Calculated properties

We ran r²SCAN on Cu2 Mg1 S3 Se1 Si1 in No. 8 and found that its gap slope with pressure is 66.5 meV/GPa, its calculated gap slope with log volume is -5.12 eV, its calculated least direct gap slope with log volume is -5.12 eV and its hydrostatic bulk modulus is 77.0 GPa.
When Pb2 S8 Zr3 in No. 12 is calculated with r2SCAN+rVV10, the gap slope with pressure is -52.8 meV/GPa, the calculated gap slope with log volume is 3.00 eV, the calculated least direct gap slope with log volume is 3.70 eV and the hydrostatic bulk modulus is 56.7 GPa.